Calculated properties

crystal; space group; system; method; remark; result
fergusonite NbLuO4; C2/c, no. 15; tungsten-on-niobium substitution, at the chemical potential limit most favorable to the defect; r2SCAN with HSE06 band edges; -; formation energy with the Fermi level at midgap -0.93 eV
orthorhombic perovskite TiBaO3; -; interstitial oxygen; r2SCAN with HSE06 band edges; By its imaginary polar vibration the perfect crystal would distort at 0 K, and these numbers are for the undistorted form; "(+/0) charge transition level above the VBM 0.85 eV; (+/0) charge transition level below the CBM 2.90 eV; (0/2-) charge transition level above the VBM 2.66 eV; (0/2-) charge transition level below the CBM 1.08 eV"
ScBiSr2O6; P21/c, no. 14; bismuth antisite on the scandium site, at the chemical potential limit most favorable to the defect; r2SCAN with HSE06 band edges; further charges may be stable; formation energy with the Fermi level at midgap 0.11 eV
Sn6V6Ti; P6/mmm, no. 191; -; r2SCAN meta-GGA; -; "occupation n_3d per Ti atom 3.0; DOS-weighted average of E − EF over occupied Ti 3d states -1.39 eV; occupation n_3d per V atom 4.0; DOS-weighted average of E − EF over occupied V 3d states -1.73 eV; occupation n_5s per Sn atom 1.4; DOS-weighted average of E − EF over occupied Sn 5s states -7.90 eV"
I4/mmm NbPd3(001) on Cmc21 Sr2Nb2O7(010); -; -; r2SCAN+rVV10 with HSE06 band edges; this method failed a lab check: a barrier's change between two metals on one substrate; n-SBH 0.03 eV
CuC2NH2Br; P-1, no. 2; -; HSE06 + SOC; -; σ/τ at zero doping and T = 900 K 3.6e-05 ×10¹⁸ per Ω m s
AlSb/InAsSb (Sb fraction 0.3125) grown on AlSb(001); -; -; HSE06 + SOC; -; "Ev(first layer) - Ev(second layer) -0.142 eV; computed Eg(second layer) 0.089 eV"
CoVSi; Pnma, no. 62; -; r2SCAN meta-GGA; -; "mean Bader atomic volume of vanadium 9.9 Å³; mean Bader atomic volume of cobalt 12.7 Å³; mean Bader atomic volume of silicon 13.2 Å³"
ReBa2LiN4; P21/m, no. 11; molybdenum-on-rhenium substitution, at the chemical potential limit most favorable to the defect; r2SCAN with HSE06 band edges; -; "defect formation energy ΔHD,q (q = 0, EF = EV) 1.44 eV; defect formation energy ΔHD,q (q = -1, EF = EV) 2.40 eV"
MoCr3La2Sr2O12; C2/m, no. 12; -; r2SCAN+U shifted to the HSE06 gap; -; absorption threshold for vertical transitions at α = 10 μm⁻¹ 3.04 eV
V2RhAg2Se6; P-1, no. 2; -; r2SCAN meta-GGA; -; "Vzz at the Ag nucleus -18.3 ×10²¹ V/m²; Vzz at the Rh nucleus -7.45 ×10²¹ V/m²; Vzz at the V nucleus 3.42 ×10²¹ V/m²; ηQ(V) 0.29"
RuInBa2O6; Fm-3m, no. 225; -; r2SCAN + SOC; -; "Ru orbital magnetic moment (spin quantization axis along c) -0.021 μ_B; Ru orbital moment for magnetization along the a axis -0.019 μ_B"
UHgRb2Cl6; P21/m, no. 11; -; r2SCAN+rVV10; -; "Vzz at the Hg nucleus -3.60 ×10²¹ V/m²; ηQ(Hg) 0.06; magnitude of CQ(Hg) 33.7 MHz; highest nuclear quadrupole resonance frequency of mercury 16.9 MHz"
Ba2Si3O8; P21; holes; r2SCAN + SOC; The holes are so heavy that they may hop rather than move in bands, which the calculation assumes; "highest power factor normalised by the relaxation time at 300 K 1.2 ×10¹⁰ W/(m K² s); highest power factor normalised by the relaxation time at 600 K 1.1 ×10¹⁰ W/(m K² s); highest power factor normalised by the relaxation time at 900 K 1.1 ×10¹⁰ W/(m K² s)"
WN contact on InAlP2(001); -; -; r2SCAN with HSE06 band edges; this method failed its lab check; "n-SBH 1.06 eV; p-SBH 1.17 eV"
AuHfSi; C2/m, no. 12; Mössbauer hyperfine parameters of 197Au; r2SCAN meta-GGA; -; "Mössbauer quadrupole splitting of gold -1.01 mm/s; Vzz at the Au nucleus -9.07 ×10²¹ V/m²; ηQ(Au) 0.56"
Fr2KCrH6; Fm-3m; -; r2SCAN + SOC; -; "m_orb(Cr) for M ∥ [1 1 −1] -0.028 μ_B; m_orb(Cr) for M ∥ [1 −1 0] -0.027 μ_B"
OsHgAc2O8; C2/m, no. 12; -; r2SCAN meta-GGA; -; "Vzz at the Hg nucleus -73.3 ×10²¹ V/m²; ηQ(Hg) 0.11; magnitude of CQ(Hg) 686 MHz; highest nuclear quadrupole resonance frequency of mercury 344 MHz"
GaSb/a-Al0.9Ti0.1O0.94N0.4 interface; -; -; r2SCAN meta-GGA; "a learned potential made the glass; this method failed its lab check"; "dielectric layer mass density 3.165 g/cm3; optical permittivity of the dielectric 3.549"
PtP2(100) (Pa-3) covered by AlInAs2(001) (P-4m2) [zincblende (100)]; -; -; r2SCAN+rVV10; -; ideal work of separation 1.60 J/m2
ordered Ta2.5Nb2.5Ir; C2/m, no. 12; -; r2SCAN meta-GGA; -; "Vzz at the Ir nucleus -12.7 ×10²¹ V/m²; ηQ(Ir) 0.22; magnitude of CQ(Ir) 251 MHz; highest nuclear quadrupole resonance frequency of iridium 126 MHz"
Ba2IrO4; I41/acd; -; r2SCAN meta-GGA; -; magnitude of the Ir spin magnetic moment with spin-orbit coupling 0.30 μ_B
TlInSe2(211) (I4/mcm)/GeO2(110) (P42/mnm) interface; -; -; r2SCAN+rVV10 with HSE06 band edges; this method missed its lab check; Ec(film) - Ec(substrate) 0.43 eV
PdS2O7; P21/c; -; r2SCAN meta-GGA; -; "r.m.s. amplitude of vibration of oxygen parallel to the a axis at 298 K 0.122 Å; O rms displacement from equilibrium along b, ⟨u_b²⟩^(1/2), at 298 K 0.121 Å; rms displacement of O along c at 298 K 0.122 Å"
Ru2Y2O7 pyrochlore; -; neutral ruthenium monovacancy, Ru-rich growth conditions; r2SCAN meta-GGA; -; formation energy before relaxation 6.82 eV
Ga2Ir2CoMn2V; P-4m2, no. 115; -; r2SCAN meta-GGA; -; "Vzz at the V nucleus -0.11 ×10²¹ V/m²; magnitude of CQ(V) 0.135 MHz; highest nuclear quadrupole resonance frequency of vanadium 0.029 MHz"
Pt3Rh3Mo2; P-6m2, no. 187; -; r2SCAN meta-GGA; -; "Vzz at the Pt nucleus -4.04 ×10²¹ V/m²; ηQ(Pt) 0.59"
Sr2Te3O8; C2/c, no. 15; free carriers (electrons); r2SCAN + SOC; -; "highest power factor normalised by the relaxation time at 300 K 13 ×10¹⁰ W/(m K² s); highest power factor normalised by the relaxation time at 600 K 20 ×10¹⁰ W/(m K² s); highest power factor normalised by the relaxation time at 900 K 22 ×10¹⁰ W/(m K² s)"
Sb4Se3; R-3m, no. 166; -; r2SCAN + SOC; The undoped crystal's own electrons and holes change the coefficient by 10 μV/K or more up to 10²⁰ per cm³ at 300 K, up to 10²⁰ at 600 K and up to 10²⁰ at 900 K, and the second set's often at heavier doping and lower temperature too. Those values, of which some even have their sign reversed, hang on the overlap, and on giving electrons and holes the same relaxation time. r2SCAN can close a real gap. HSE06 gives these bands no gap; "Seebeck coefficient Sa of the undoped material at 900 K 3 μV K⁻¹; intrinsic Seebeck coefficient along the c axis at 300 K 36 μV K⁻¹; intrinsic Seebeck coefficient along the c axis at 600 K -22 μV K⁻¹; intrinsic Seebeck coefficient along the c axis at 900 K -98 μV K⁻¹"
AuLuGe; P63mc, no. 186; -; r2SCAN meta-GGA; -; "magnitude of CQ(Au) 130 MHz; highest nuclear quadrupole resonance frequency of gold 65.2 MHz"
Zn6AuRh5; Immm, no. 71; -; r2SCAN meta-GGA; -; "Vzz at the Au nucleus -4.58 ×10²¹ V/m²; ηQ(Au) 0.67; magnitude of CQ(Au) 60.6 MHz; highest nuclear quadrupole resonance frequency of gold 32.4 MHz"
C6H5ClN2O2; P-1; -; r2SCAN+rVV10 shifted to the HSE06 gap; -; Abbe number Vd 5.2